Computed values

Mg2 O3 Zn1 (No. 139), +1.6% strain applied along the [001] axis; PET-OMat-S+D3(BJ) (machine-learned potential); atomic volume 9.6 Å³/atom
rock-salt TlI, fixed TlAt cell; SOGGA (remark: without LO-TO splitting); ω_max(Γ) 49 cm^-1 [lab value: unstrained TlI (CsCl type, Pm-3m): zone-centre TO phonon 53 cm⁻¹ (infrared absorption)]
post-perovskite MgSiO3; DFT (LDA); formation energy per atom -3.07 eV/atom [lab value: MgSiO3 (enstatite, Pbca): formation enthalpy -1547.8 kJ/mol (298 K)]
Hf1 Li2 O3 (No. 65); TPSS; calculated bandgap energy 4.18 eV